{"formula": "Al1 Cu4 Sc5", "case": "(101)-oriented film, approximately 13 Å thick, {510} in cubic notation", "xc": "HSE06", "DOS within ~0.2 eV of E_F [states/eV per atom]": 0.468}
{"formula": "Mg2Ir2Al", "sg": "Immm", "case": "(100) surface, 7.8 Å film", "xc": "optPBE-vdW", "DOS within ~0.2 eV of E_F [states/eV per atom]": 0.654}
{"formula": "Cu1 Mg6 Zn1(100) surface", "sg": "I4/mmm", "case": "6.6 Å thick film", "xc": "PBEsol", "DOS within ~0.2 eV of E_F [states/eV per atom]": 0.449}
{"formula": "Mo1 V3(001) surface", "sg": "Cmcm", "case": "8.6 Å thick film", "xc": "r²SCAN+D3(BJ)", "DOS within ~0.2 eV of E_F [states/eV per atom]": 1.143}
{"formula": "C1 N2 Nb6", "case": "(10-10)-oriented film, around 9 Å in thickness, indices relative to the ordered structure's axes, outermost Nb exchanged for Ta", "xc": "LDA", "DOS within ~0.2 eV of E_F [states/eV per atom]": 0.670}
{"formula": "Ca3 Sr1 Zn1(010) surface", "sg": "Cm", "case": "8.2 Å thick film", "xc": "HSE12s", "DOS within ~0.2 eV of E_F [states/eV per atom]": 1.086}
{"formula": "Ca4AuSnN2", "sg": "Amm2", "xc": "r²SCAN", "DOS within ~0.2 eV of E_F [states/eV per atom]": 0.227}
{"formula": "O6 Ti2 W1", "sg": "P-31m", "xc": "HSE06", "DOS within ~0.2 eV of E_F [states/eV per atom]": 0.189, "spin polarization P close to the Fermi level [%]": 99.98, "highest spin moment of any atom [μB]": 0.772}